When the reaction Si-CH3 + CH3OH → Si-OCH3 + CH4 of one molecule with one Si-CH3 bond in hydrogenated amorphous silicon carbide (SiC:H) with 42% H (modelled as Si40C44H60) (at one 1.86 Å bond picked as typical, with the attacked Si bonded to 4 C, and the leaving C to 3 H and 1 Si at angles of 107°, 113° and 114° to the bond) is calculated with transition-state theory on r2SCAN+rVV10 (remark: not checked against measurements; the glass is a bond-switching model; no tunnelling or back reaction), the log₁₀ A (pre-exponential factor A in s⁻¹, with zero-point correction, 25 °C) is 14.1, the log10 of the first-order rate constant in s⁻¹ at 400 °C for a molecule adjacent to the bond is -6.0, the log10(r/s⁻¹) for the per-bond rate r at 400 °C and an equilibrium gas pressure of 1 bar is -17.9, the log₁₀ A (pre-exponential factor A in s⁻¹, with zero-point correction, 400 °C) is 13.2, the log10 of the first-order rate constant in s⁻¹ at 900 °C for a molecule adjacent to the bond is 1.9 and the log10(r/s⁻¹) for the per-bond rate r at 900 °C and an equilibrium gas pressure of 1 bar is -8.7.